When SnPbY2O6 [R-3] is calculated with GGA-PBEsol, the volume is 15.3 Å³/atom.

We ran optPBE-vdW on AgIn2PSe2 [I-4m2] (+1% biaxial strain in the (001) plane, other dimensions held) and found that its lowest optical phonon at the zone centre (negative if imaginary) is 27.67 cm⁻¹.

We ran WC on Cs3OI [Pm-3m] and found that its hole mass (harmonic mean over directions) is 0.915 m_e.

When Sc3TaO7 [C2221] is calculated with evGW0@r2SCAN, the calculated smallest direct gap is 5.616 eV.